Simulation summary

- Rb2SnTe5 (I4/mcm): G0W0@r2SCAN, before the exciton one-shot GW bandgap before subtracting the exciton binding energy 1.20 eV
- BaIn4Se7 (Pmn21): G0W0@r2SCAN, before the exciton one-shot GW bandgap before subtracting the exciton binding energy 2.60 eV